compound, space group, system, method, remark, result
reaction (Cp)* → cyclo[CCHCHCHCH]* + H* on Al/Cu-terminated η2-CuAl(001) (axes b < c < a), -, -, rev-vdW-DF2, not checked against measurements, reaction energy (each species adsorbed separately) 0.10 eV
a-InGaZnO (In:Ga:Zn = 4:1:1), -, "O atom (bonded to 3 In; 3.47 Å from the defect) at interstitial H (charge +1; as a hydroxyl; nearest metals Zn at 2.5 Å, In at 2.6 Å, In at 2.6 Å, In at 3.3 Å and Zn at 3.4 Å)", r2SCAN, "not checked against measurements; a learned potential made the glass; without the cell's charged background, about 0.2 eV higher per unit of positive charge; with the core hole its sign may differ", initial-state O 1s binding-energy shift (relative to its element's mean in the defect-free film) -0.35 eV; initial-state O 1s binding-energy shift (relative to the same atom without the defect) -0.07 eV
3C-SiC, F-43m, "Ru on Si's site, net spin 1 μB at charge +1 and 0 μB at charge 0", DD-r²SCAN, -, mass-weighted displacement ΔQ between the charge states (+1/0) 0.48 amu^½ Å; largest displacement of an atom between the charge states (+1/0) 0.03 Å
a-SiO2 (4.1 OH/nm²), -, "band of the O-H stretch of hydrogen-bonded OH bonded to Si (the lower in wavenumber of 2 such; one mode per cell) at the reacting site before the step O-H* + SiMe3(NEt2) → O-SiMe2(NEt2)* + CH4, 1.5 nm² supercell", r²SCAN+rVV10, "such values missed their lab check in r2SCAN+rVV10; one small patch, and a learned potential made the glass; rough for a hydrogen-bonded group", anharmonic wavenumber (Morse estimate) 3197 cm-1
"initially bare W(110), then modified (added F: 7.1 per nm²)", -, "recoil ejection of WF from the surface, kick along the outward normal to the group WF as a whole with ligands that it shared with its neighbours, which has 10 W-W, 1 W-F and 1 F-W bonds to the surface and whose W lies 1.55 Å below the highest atom, 0.85 nm² cell at 0 K, one trajectory after a recoil of 11.99 eV", r²SCAN molecular dynamics, -, greatest force pulling the WF back 4.65 eV/Å; rise of the WF at the greatest force 0.790 Å; angle of its flight from the normal (as the WF comes clear) 55 degrees; kinetic energy of its lateral motion (as the WF comes clear) 0.48 eV; kinetic energy of its rotation and vibration (as the WF comes clear) 0.21 eV; kinetic energy of the slab (as the WF comes clear) 1.18 eV
polar Pca2_1 Hf0.5Zr0.5O2(111) slab between the (0001) faces of two ruthenium electrodes shorted together, -, "6-cation-plane ordered-alloy film, hcp Ru electrodes strained to the film's in-plane lattice, abrupt monodomain model, P referenced to cubic fluorite, top electrode's interfacial plane replaced by Pt, polarization directed away from the top interface", TASK on r²SCAN+rVV10 geometries, not checked against measurements, out-of-plane electric field in the film (negative if it opposes the polarization) -2.3 MV/cm
the second intermediate in the aqueous cleavage of the Si-Si bond of SiF3-Si(SiH3)(GeH3)2 (a cluster model of SiGe) by HF2⁻, -, "3 further explicit waters, etchant at 1 mol/L, associative path; at this point: adduct", ωB97M-V/SMD//B3LYP-D4, -, Si-Si Wiberg bond order (bond to the leaving group) 0.74; intrinsic atomic orbital charge on the central Si 1.75 e; intrinsic atomic orbital charge on the leaving Si -0.18 e
orthorhombic antimony selenide, -, "Mg dopant on a Sb site, 4c site, 6-fold coordinated by selenium, average site–Se distance 2.95 Å", r²SCAN+rVV10, -, "distance from the Mg atom to its nearest neighbour, Se (charge +1) 2.57 Å; displacement of the Mg atom from the lattice site (charge +1) 0.73 Å; distance from the Mg atom to its nearest neighbour, Se (charge -1) 2.64 Å; displacement of the Mg atom from the lattice site (charge -1) 0.25 Å"
anatase TiO2 (I41/amd) with a 3.12% Cl fraction on the O sublattice (1.8×10²¹ cm⁻³), -, "periodic array of neutral dopants, undoped r2SCAN lattice, site symmetry m, no SOC", HSE06 on r²SCAN geometries, not checked against measurements, Fermi level above the conduction band edge (undoped host with as many electrons in rigid bands) 0.495 eV; density of states at the Fermi level (undoped host with as many electrons in rigid bands) 7.6e+21 per eV per cm³
elementary step (CH3)3CNH2* → CH3C(CH2)(CH3)NH2* + H* on PF3-covered Ru(0001) with 2.9 preadsorbed PF3 per nm², -, 1.02 nm² surface supercell, harmonic transition-state theory on r²SCAN+rVV10//rev-vdW-DF2, "the same calculation in rev-vdW-DF2 missed its lab check on clean surfaces' barriers; may be too fast, as any rise to the separated fragments isn't counted", log10 of the forward rate constant in s⁻¹ (200 °C) 6.1; log10 of the forward rate constant in s⁻¹ (300 °C) 7.2; log10 of the forward rate constant in s⁻¹ (400 °C) 7.9
the aqueous cleavage of the Si-Si bond of SiH(SiH3)2-SiH3 (a cluster model of silicon) by F⁻, -, "3 further explicit waters, etchant at 1 mol/L, associative path", PBE0-D3(BJ)/SMD//B3LYP-D4, this method missed its lab check, "Gibbs energy of the reactant complex relative to the separated reactants (25 °C) 36.9 kJ/mol; Gibbs energy of the first intermediate relative to the separated reactants (adduct, 25 °C) 62.9 kJ/mol; Gibbs energy of the second intermediate relative to the separated reactants (with the bond broken and a new group on the center, 25 °C) 116.6 kJ/mol; Gibbs energy of the third transition state relative to the separated reactants (Si-O forms and H transfer, 25 °C) 120.0 kJ/mol; Gibbs energy of the product complex relative to the separated reactants (25 °C) 13.7 kJ/mol"
a-InGaZnO (In:Ga:Zn = 1:1:2), -, "Ga atom (bonded to 4 O; 3.43 Å from the defect) at an O vacancy holding two H (charge 0; as two H on metals; the missing O was bonded to 1 Ga and 2 Zn; nearest metals Ga at 1.9 Å, Zn at 1.9 Å, Zn at 2.1 Å, Zn at 3.1 Å and Ga at 3.3 Å)", LAK on r²SCAN geometries, "such values missed their lab check; a learned potential made the glass; the sign means little, as η is near 1", quadrupole coupling C_Q of ⁷¹Ga -17.7 MHz
a-InGaZnO (In:Ga:Zn = 1:3:6), -, "O atom (bonded to 1 In, 1 Ga and 2 Zn; 3.14 Å from the defect) at an O vacancy (charge 0; the missing O was bonded to 3 In and 1 Zn; nearest metals In at 2.0 Å, Zn at 2.4 Å, In at 2.5 Å, In at 2.5 Å and In at 3.0 Å)", r2SCAN, not checked against measurements; a learned potential made the glass; it may ionize in a larger cell; with the core hole its sign may differ, initial-state O 1s binding-energy shift (relative to its element's mean in the defect-free film) 0.17 eV; initial-state O 1s binding-energy shift (relative to the same atom without the defect) 0.13 eV
fluorine-terminated rutile SnO2(110) at 9.3 F nm⁻², -, "ligand transfer F* + HBr → Br* + HF, which hands Br to a top Sn atom (originally bonded to 5 O and 1 F), surface unit cell of 1.29 nm²", RPBE//r²SCAN+rVV10, not checked against measurements; sensitive to the slab's thickness, "adsorption energy before reaction (negative if bound) 0.01 eV; reaction energy (from the separated reactants to the separated products) -0.19 eV; reaction energy (from the separated reactants to the adsorbed products, before desorption) -0.15 eV; desorption energy of the gaseous product -0.04 eV"
second transition state in the aqueous cleavage of the Si-O bond of SiF3-OSn(OH)3 (a cluster model of a silicate of Sn) by acid hydrolysis with H3O⁺, -, "3 further explicit waters, etchant at 1 mol/L, associative path; at this point: 2 H transfers", ωB97M-V/SMD//B3LYP-D4, a structure keeps a stray imaginary mode, Si-O Wiberg bond order (bond to the leaving group) 0.63; intrinsic atomic orbital charge on the central Si 2.01 e; intrinsic atomic orbital charge on the leaving O -0.93 e
amorphous In-Ga-Zn oxide (In:Ga:Zn = 1:2:1), -, "In atom (neighbours O at 2.08, 2.15, 2.19, 2.42 and 2.61 Å; H at 1.75 Å; nearest metal Ga at 2.99 Å; 1.75 Å from the defect) at interstitial H (charge -1; as H on metal; nearest metals In at 1.7 Å, Ga at 1.8 Å, Ga at 2.5 Å, Zn at 3.1 Å and Ga at 3.4 Å)", HSE06 ΔSCF on r²SCAN geometries, "not checked against measurements; a learned potential made the glass; usually not the lowest form at this charge; includes a lasting rearrangement of the glass; without the cell's charged background, about 0.2 eV higher per unit of positive charge", core-level In 3d binding-energy shift (relative to its element's mean in the defect-free film) 0.41 eV
atomic H adsorbed on Si-terminated PtSi(011) (axes b < a < c) precovered with 5.1 H per nm², -, 1.58 nm² surface supercell, optB88-vdW//rev-vdW-DF2, the same calculation in rev-vdW-DF2 missed its lab check on clean surfaces, formation energy (against H2(g)) 0.09 eV; change in adsorption energy from the clean surface (positive if weaker) 0.73 eV
β-Si3N4(0001) with 6.0 NH2 and 6.0 NH per nm², -, "reaction N-SiH(NMe2)2* + NH2 → N-SiH(NH2)(NMe2)* + NMe2 (ligand's substitution by a radical; following N-H* + SiH(NMe2)3 → N-SiH(NMe2)2* + HNMe2; the grafted Si is bonded to one NH of the surface), 1.50 nm² cell", r²SCAN+rVV10, -, zero-point correction to the transition-state energy (relative to the separated reactants) 0.13 eV; zero-point correction to the reaction energy (from the separated reactants to the separated products) 0.05 eV
cyclo[C(O)CCH2CH2CHCCH2CH2]* → cyclo[C(O)CCHCH2CHCCH2CH2]* + H* on Pt(111), -, -, rev-vdW-DF2, not checked against measurements, reaction energy (each species adsorbed separately) -0.51 eV
rhombohedral lanthanum aluminate, -, Gd dopant on an Al site, r²SCAN with HSE06 band edges, -, highest stable charge 1 e; lowest stable charge 0.00 e
NiSi (nickel monosilicide), Pnma, "MnP prototype, b < a < c setting, uniaxial deformation normal to the (010) plane, in-plane lattice fixed", r2SCAN, "not well converged with the k-mesh, so an early peak may not be real; past the first instability in r2SCAN", true tensile stress (at 33% tensile strain) 36.9 GPa; true tensile stress (at 33.8% tensile strain) 37.0 GPa; true tensile stress (at 34.5% tensile strain) 37.0 GPa; true tensile stress (at 36% tensile strain) 36.7 GPa; true tensile stress (at 36.8% tensile strain) 36.4 GPa; true tensile stress (at 37.1% tensile strain) 36.3 GPa
(001) facet of monoclinic HfO2 hydroxylated to 7.6 bridging OH sites per nm², -, "loss peak (mostly the O-H stretch of weakly hydrogen-bonded OH bonded to two Hf) in the infrared difference spectrum (after less before, reacting groups only, field normal to the surface, 20 cm-1 line width) of the step O-H* + O-HfCl3* → (O)2HfCl2* + HCl (earlier: HfCl4 binds at O-H and loses Cl as HCl; one surface proton had also moved), 1.1 nm² supercell", r²SCAN+rVV10, not checked against measurements; the product may have lower forms, "infrared intensity lost (per cell, as that of one line of the same height) 39 km/mol"
the gas-phase protolysis Ta(CH3)3Cl2 + HCOOH → Ta(HCOO)(CH3)3Cl + HCl, -, -, r²SCAN-D4//ωB97X-D3(BJ), the same calculation in ωB97M-V missed its lab check on transition metals' reaction enthalpies, reaction enthalpy at 298 K 16.2 kJ/mol
Si(111) with one F on each top Si atom, -, "etch step (*Si)2SiF2 + Cl(g) → (*Si)SiClF2 + *Si• (Cl• breaking the Si-Si back bond; once the site has reacted with 1 F2), surface unit cell of 1.15 nm²", r²SCAN+rVV10, an adsorbed atom starts beneath the surface; its electronic state is in doubt; without the halogen atom's spin-orbit coupling, zero-point correction to the reaction energy (from the separated reactants to the product) 0.03 eV